First-principles data

crystal & system & method & remark & result \\
\hline
CH$_{3}$N(CH)CH$_{2}$CH(CH$_{3}$)O(a) → CH$_{3}$N(C)CH$_{2}$CH(CH$_{3}$)O(a) + H(a) on the Ni(111) facet & - & RPBE//rev-vdW-DF2 & not checked against measurements & energy change of the surface reaction, each species adsorbed on its own -0.72 eV \\
amorphous Si2N2O with 1.7 NH2, 3.4 OH and 3.4 NH per nm² & reaction O-H* + SiH4 → O-SiH3* + H2, 1.18 nm² cell & optB88-vdW//r²SCAN+rVV10 & not checked against measurements; its edge-sharing tetrahedra may be unusually reactive; one patch of a glass that a learned potential made; the gaseous product is hardly bound there; the slab has a lower form & reaction energy before product desorption, relative to the separated reactants -1.00 eV \\
amorphous Si$_{3}$N$_{4}$, surface groups: 4.3 NH$_{2}$/nm² + 4.3 NH/nm² & reaction Ru(chd)(CO)3 → Ru(chd)(CO)2* + CO (Ru(chd)(CO)3 = tricarbonyl(1,3-cyclohexadiene)ruthenium), 1.16 nm² surface unit cell & ωB97M-V//r²SCAN+rVV10 & not checked against measurements; its edge-sharing tetrahedra may be unusually reactive; one patch of a glass that a learned potential made; the slab has a lower form & reaction energy before product desorption, relative to the separated reactants -0.01 eV; ΔE$_{rxn}$ (separated reactants → separated products) 0.18 eV; energy required to desorb the gaseous product 0.19 eV \\
Langmuir–Hinshelwood step MoCl$_{5}$* + BH$_{2}$* → MoCl$_{4}$* + BH$_{2}$Cl* on Mo(111) & - & r²SCAN+rVV10//rev-vdW-DF2 & this method puts whole depositions too far uphill & energy change of the surface reaction, each species adsorbed on its own 0.62 eV \\